{"compound": "Mn2ZnC", "space_group": "R3m, rhombohedral", "method": "MACE-MPA-0 (machine-learned potential)", "elastic stiffness c44 [GPa]": 80.42, "Poisson's ratio (Hill)": 0.228, "longitudinal wave speed cL in a polycrystal [km s⁻¹]": 5.542, "isotropic aggregate VS [km s⁻¹]": 3.291, "θD from elastic constants [K]": 488.4}